crystal; symmetry; case; method; remark; result
O₃ on SH/H-terminated Ge(100)-(2×1), one of each per dimer, with the SH groups all on one side of the dimer row; -; coverage 0.78 per nm², intact; RPBE-D3//r2SCAN+rVV10; "not checked against measurements; at best metastable, as a reacted form is lower in r2SCAN+rVV10; a bond of the surface opens"; electronic adsorption energy ΔE_ads, exothermic negative -0.84 eV
ordered In₀.₂₅Al₀.₇₅As; P4̄3m; Sn(Al), an ordered alloy; hybrid DFT (HSE06); "a lower state may be missing; a charge may not be stable; this method missed its lab check on levels"; emission linewidth at 300 K for hole capture by the 0 charge state 0.27 eV